First-principles data

Y2NiAl4Si2 (I4/mmm, #139), V_{Y}^×, 36-atom host supercell
functional: DFT (r2SCAN)
average outward relaxation of the first-neighbor shell around the defect: -0.040 Å
maximum host-atom displacement: 0.083 Å

Ge8S3Se4Te (Cm), neutral Ge vacancy (site 2 of 8), 48-atom cell
functional: DFT-PBEsol
average outward relaxation of the first-neighbor shell around the defect: 0.234 Å
maximum host-atom displacement: 0.239 Å